DFT results

* barium molybdenum oxide (Ba<sub>5</sub>Mo<sub>2</sub>O<sub>10</sub>) (#9), neutral vacancy on the Ba sublattice, 4a site (0.01, 0.32, 0.88), Ba-rich conditions: r2SCAN+U formation energy 2.94 eV
* scheelite-type LiBiF<sub>4</sub>, neutral vacancy on the Bi sublattice, Bi-rich: r2SCAN meta-GGA formation energy 9.45 eV
* orthorhombic CuTe, neutral vacancy on the Te sublattice, Te-rich: r2SCAN+rVV10 formation energy 1.33 eV
* hafnium platinum silicide (HfPtSi) (#62), neutral vacancy on the Hf sublattice, Hf-rich: r2SCAN meta-GGA formation energy 3.62 eV
* Mn4GaGeC2 (P-6m2), neutral Ge vacancy, Ge-rich: r2SCAN meta-GGA formation energy 0.75 eV
* Nb5S8 (P312), neutral Nb vacancy, site 1a at 0 0 0, Nb-rich: r2SCAN+rVV10 formation energy 2.06 eV
* AuCu3-type YbIn<sub>3</sub>, neutral vacancy on the Yb sublattice, Yb-rich: r2SCAN meta-GGA formation energy 2.24 eV
* silver magnesium indium sulfide (AgMg<sub>2</sub>InS<sub>4</sub>) (#121), neutral vacancy on the Ag sublattice, Ag-rich: r2SCAN meta-GGA formation energy 1.77 eV
* yttrium tungsten boride (Y<sub>3</sub>WB<sub>7</sub>) (#63), neutral vacancy on the Y sublattice, Wyckoff position 4c at (0, 0.24, 0.25), Y-rich limit: r2SCAN meta-GGA formation energy 4.81 eV
* Sr2Fe3O3Se2 (Pbam), neutral O vacancy, site 4g at 0.23 0.08 0, O-rich: r2SCAN meta-GGA formation energy 5.09 eV
* ZrSiS (#129), neutral vacancy on the Zr sublattice, Zr-rich: r2SCAN meta-GGA formation energy 4.46 eV
* zirconium tin fluoride (ZrSnF<sub>6</sub>) (#13), neutral vacancy on the F sublattice, at (0.31, 0.17, 0.81), Wyckoff 4g, in the F-rich regime: r2SCAN+rVV10 formation energy 5.61 eV
* MgCdGe2As4 (I-4), neutral Ge vacancy, site 2b at 0 0 0.5, Ge-rich: r2SCAN+rVV10 (remark: ends as As on Ge's site beside a vacancy of As) formation energy 1.81 eV
* Sr<sub>6</sub>YAl(BO<sub>3</sub>)<sub>6</sub> (#148), neutral vacancy on the Sr sublattice, Sr-rich: r2SCAN meta-GGA formation energy 10.37 eV
* pre-perovskite PbTiO<sub>3</sub>, neutral vacancy on the Pb sublattice, Pb-rich: r2SCAN meta-GGA formation energy 4.76 eV
* tin vanadium oxide (SnV<sub>2</sub>O<sub>7</sub>) (#205), neutral vacancy on the O sublattice, 24d site (0.06, 0.7, 0.4), O-rich conditions: r2SCAN meta-GGA formation energy 4.22 eV